Calculations on AgBiNiF6 (P-31c) with r²SCAN+U yield an electron density-of-states effective mass of 1.5 m0, a conduction band effective density of states N_c at room temperature of 4.8e+19 cm^-3, an energy separation to the next conduction band of the same spin of 0.39 eV, an effective mass (holes) of 39 m0, a hole DOS effective mass of 31 m0 and an effective density of states in the valence band at room temperature of 4.4e+21 cm^-3.